Compound, Space group, Method, Result
YAuO2, R-3m, HSE06 hybrid DFT, HSE06 Fermi surface complexity factor for electrons 4.3; smallest principal electron effective mass (HSE06) 0.31 mₑ; maximum eigenvalue of the electron effective mass tensor at the HSE06 level 0.91 mₑ; smallest HSE06-calculated vertical energy difference between the electron band and the next band near the CB edge 2.11 eV; assured electron Fermi-surface complexity factor Nv*K* at the HSE06 level 4.3; assured electron DOS mass mde calculated with the HSE06 hybrid functional 1.05 mₑ
KSc₂Hf₂N₅, "R-3m, #166", r2SCAN meta-GGA, bulk modulus B0 164 GPa
InTi3N2, P63/mmc, r2SCAN meta-GGA, formation energy -1.45 eV per atom
BaBe13, Fm-3c, DFT (PBEsol), G-modulus 98 GPa; modulus of elasticity in tension 218 GPa
Fe₃BO₆, "Pnma, #62", r²SCAN+U, net spin moment 0.00 μB/atom
Cd₂Sn₅Te₈, "R-3m, #166", r2SCAN meta-GGA, formation energy -0.28 eV per atom
Cs₂Hf₆P₃Te₆ (0001), "P-31m, #162", r²SCAN+rVV10, vacuum work function 1.48 eV
magnesium ultraphosphate, "P-1, #2", r²SCAN+rVV10, formation energy -2.42 eV per atom